Calculations on NbWSe2Te2 (P3m1) with PBE+D3(BJ) yield a DOS within ~0.4 eV of EF of 0.454 states/eV per atom.

With DFT-PBEsol, we obtain for ordered Sn0.375Ge0.625 (P-43m) a DOS within ~0.4 eV of EF of 0.079 states/eV per atom and an enthalpy of mixing ΔH_mix with respect to pure Fd-3m germanium and Fd-3m tin of 36.58 meV per atom.

With DFT-PBEsol, we obtain for a neutral Si interstitial (Si_{i}) in ordered PtGe0.25Si0.75 (Pmc21) (32-atom cell) a DOS within ~0.4 eV of EF of 0.307 states/eV per atom.

Calculations on a neutral Si monovacancy (VSi) in Co3NiSi8 (Pm-3m) (24-atom cell) with DFT (LDA) yield a DOS within ~0.4 eV of EF of 0.383 states/eV per atom.

Calculations on B2 RhAl (Pm-3m) with RPBE yield a DOS within ~0.4 eV of EF of 0.301 states/eV per atom.

With revPBE, we obtain for a substitutional Si impurity at the Sb site (SiSb) in rock-salt SnSb (Fm-3m) (1 in 16) a DOS within ~0.4 eV of EF of 0.453 states/eV per atom.

With DFT-r2SCAN, we obtain for HfTiCO (R3m) a DOS within ~0.4 eV of EF of 0.352 states/eV per atom.

With DFT-r2SCAN, we obtain for ordered In0.5Ga0.5Te (R-3m) a DOS within ~0.4 eV of EF of 0.355 states/eV per atom.